First-principles data

## Mg₂K₂Si₂O₇ (space group P-31m)
MPB, on r2SCAN with the gap of HSE06 results
lower wavelength bound of a waveguide's anomalous-dispersion regime: 576 nm

## calcium pyroniobate (space group Fd-3m)
MPB, on r2SCAN with the gap of HSE06 results
lower wavelength bound of a waveguide's anomalous-dispersion regime: 694 nm

## Sr3MoN4 (space group Pbca)
MPB, on r2SCAN with the gap of HSE06 results
lower wavelength bound of a waveguide's anomalous-dispersion regime: 750 nm

## magnesium dodecaboride (space group Fm-3m)
MPB, on r2SCAN with the gap of HSE06 results
remark: the shortest wavelength that was tried
lower wavelength bound of a waveguide's anomalous-dispersion regime: 1307 nm

## anatase TiO2 (space group I41/amd)
MPB, on r2SCAN with the gap of HSE06 results
lower wavelength bound of a waveguide's anomalous-dispersion regime: 678 nm

## tritantalum pentanitride (space group Cmcm)
MPB, on r2SCAN with the gap of HSE06 results
lower wavelength bound of a waveguide's anomalous-dispersion regime: 667 nm

## Hf₄Ba₅S₁₃ (space group I4/mmm)
MPB, on r2SCAN+rVV10 with the gap of HSE06 results
remark: the shortest wavelength that was tried
lower wavelength bound of a waveguide's anomalous-dispersion regime: 986 nm

## wurtz-stannite CdLi₂GeS₄
MPB, on r2SCAN+rVV10 with the gap of HSE06 results
lower wavelength bound of a waveguide's anomalous-dispersion regime: 732 nm

## SrGa2As2 (space group P21/c)
MPB, on r2SCAN+rVV10 with the gap of HSE06 results
remark: the shortest wavelength that was tried
lower wavelength bound of a waveguide's anomalous-dispersion regime: 911 nm

## Sr2ZnS3 (space group Pnma), gap: own
MPB, on r2SCAN+rVV10 results
lower wavelength bound of a waveguide's anomalous-dispersion regime: 750 nm

## yttrium orthoscandate (space group P6₃cm)
MPB, on r2SCAN with the gap of HSE06 results
lower wavelength bound of a waveguide's anomalous-dispersion regime: 589 nm